DFT results

When a surface O atom (bonded to Si, and to Zr of the adsorbate; 0.3 Å below the adsorbate-free surface's top heavy atom) beside the adsorbed product of the step O-ZrCl3* + H2O → O-ZrCl2(OH)* + HCl (earlier: ZrCl4 binds at O-H and loses Cl as HCl) on silanol-terminated SiO<sub>2</sub> (α-cristobalite, (101) face) with 4.9 single ≡Si–OH sites per nm² (coverage = 0.61/nm2) is calculated with HSE06 ΔSCF on r²SCAN+rVV10 geometries (remark: its lab check passed, but had no case like this; the product may have lower forms), the O 1s XPS binding energy referred to the vacuum level of the surface before adsorption and calibrated to a single measured peak is 536.95 eV and the XPS chemical shift of O 1s from the substrate component is -1.00 eV.